Simulation summary

Ag₄Y₃Mg (space group P4/mmm), indium replacing silver, 1 out of 16 | DFT (PBEsol) | substitutional energy -0.43 eV
spinel ZnGa2O4 (space group Fd-3m), Se substituting for O, 1 in 16 | PBEsol+D3(BJ) (remark: doubtful: it includes the strain energy of another functional's geometry) | substitutional energy 4.48 eV
GaRh₂Mn (space group P4/mmm), lithium replacing gallium, 1 out of 8 | r2SCAN+rVV10 (remark: doubtful: it includes the strain energy of another functional's geometry) | substitutional energy 1.53 eV
Pd2AgTe4 (space group Fd-3m), Na substituting for Ag, 1 in 8 | r2SCAN meta-GGA (remark: doubtful) | substitutional energy -0.83 eV
Ta₂PtS₄Se₂, chlorine replacing selenium in a sheet, 1 out of 10 | PET-OMat-S (machine-learned potential) | substitutional energy -0.36 eV
Sr3GeO (space group Imma), Si substituting for Ge, 1 in 8 | DFT-LDA (remark: doubtful: it includes the strain energy of another functional's geometry) | substitutional energy 0.53 eV
RuPdP (space group F-43m), Co substituting for Pd, 1 in 8 | r2SCAN meta-GGA | substitutional energy 0.19 eV
ZrSc₃O₆ (space group P2₁/m), nitrogen replacing oxygen (site 2 of 6), 1 out of 24 | HSE06 hybrid DFT | substitutional energy 2.99 eV
ZrHf₃CN₂ (space group R3m), chlorine replacing nitrogen (next to 6 Hf), 1 out of 8 | MACE-MPA-0 (machine-learned potential) | substitutional energy 3.53 eV
Ti3Pd5 (space group P4/mmm), Pb substituting for Ti (next to 10 Pd and 4 Ti), 1 in 12 | HSE06 hybrid DFT | substitutional energy 1.53 eV
monocalcium aluminate (space group P2₁/m), sodium replacing calcium, 1 out of 4 | r2SCAN meta-GGA | substitutional energy 5.13 eV
CaAs2 (space group Pnma), Te substituting for As (7-fold site), 1 in 16 | r2SCAN-L (remark: doubtful: it includes the strain energy of another functional's geometry) | substitutional energy 0.49 eV
cadmium telluride, zirconium replacing cadmium, 1 out of 16 | DFT (PBEsol) (remark: doubtful: it includes the strain energy of another functional's geometry) | substitutional energy 1.04 eV
cubic Hf3N4 (space group I-43d), Sb substituting for Hf, 1 in 12 | HSE06 hybrid DFT (remark: doubtful: it includes the strain energy of another functional's geometry) | substitutional energy 7.93 eV
Cs2CdS2 (space group Ibam), Zn substituting for Cd, 1 in 6 | r2SCAN+D4 (remark: doubtful: it includes the strain energy of another functional's geometry) | substitutional energy -0.24 eV
WNb₅C₃ (space group P3m1), chromium replacing tungsten, 1 out of 4 | PET-OMat-S (machine-learned potential) | substitutional energy 0.42 eV
Al₂Mo₅W (space group P4̄m2), titanium replacing tungsten, 1 out of 4 | r2SCAN+rVV10 | substitutional energy -0.68 eV
Pt₃B₂ (space group R3̄c), carbon replacing boron, 1 out of 16 | r2SCAN+rVV10+SOC | substitutional energy 3.03 eV
aluminum diboride (space group P6/mmm), gallium replacing boron, 1 out of 48 | optB86b-vdW (remark: doubtful: it includes the strain energy of another functional's geometry) | substitutional energy 3.29 eV
NiCo₃Si₈ (space group P4/mmm), manganese replacing cobalt (site 1 of 2), 1 out of 12 | MS-B86bl (remark: doubtful: it includes the strain energy of another functional's geometry) | substitutional energy 1.64 eV
GeSb₂Se₂Te₂ (space group Cm), iodine replacing tellurium (next to 3 Sb), 1 out of 12 | rMS-RPBEl (remark: doubtful: it includes the strain energy of another functional's geometry) | substitutional energy 0.68 eV
LiInSi2O6 (space group C2/c), Sn substituting for In, 1 in 4 | r2SCAN meta-GGA | substitutional energy 2.16 eV
Mo5CrC6 (space group Imm2), S substituting for C (next to 1 Cr and 5 Mo), 1 in 12 | r2SCAN-L (remark: doubtful: it includes the strain energy of another functional's geometry) | substitutional energy 0.23 eV
BiSc₅Te₄ (space group C2/m), selenium replacing tellurium (site 1 of 2), 1 out of 12 | r2SCAN+SOC (remark: doubtful: it includes the strain energy of another functional's geometry) | substitutional energy -1.15 eV
HgAgRbSe₂ (space group C2/m), magnesium replacing silver, 1 out of 6 | HSE06 hybrid DFT (remark: doubtful: it includes the strain energy of another functional's geometry) | substitutional energy -1.36 eV
iron dititanate (space group P1̄), nitrogen replacing oxygen (next to 2 Fe and 2 Ti), 1 out of 20 | r2SCAN+rVV10 | substitutional energy 3.22 eV
tau-manganese aluminum, iron replacing manganese, 1 out of 16 | HSE06 hybrid DFT (remark: doubtful) | substitutional energy -0.19 eV
TiLu₂SiO₇ (space group Cm), sulfur replacing oxygen (site 3 of 5), 1 out of 21 | r2SCAN meta-GGA | substitutional energy 3.82 eV
AgAuMg₂ (space group Fm3̄m), cadmium replacing gold, 1 out of 16 | DFT (PBEsol) (remark: doubtful) | substitutional energy 1.10 eV
TiCuSn4 (space group P4/mcc), Nb substituting for Ti, 1 in 4 | r2SCAN meta-GGA | substitutional energy 0.20 eV
BeZnS2 (space group Pna21), Sb substituting for Zn, 1 in 8 | r2SCAN+D3(BJ) | substitutional energy 4.10 eV
ZnMg₃Se₄ (space group P4̄3m), antimony replacing selenium, 1 out of 16 | r2SCAN+D3(BJ)-ATM (remark: doubtful: it includes the strain energy of another functional's geometry) | substitutional energy 3.57 eV